Pb substituting for P in a sheet of LiAlP2S6 (1 in 8) was studied in MS0, where its electron affinity equals 6.2 eV.

Within HISS, the (100) surface of NiSb2O6 in P42/mnm (4.7 Å film) is found to have an electron affinity of 5.8 eV.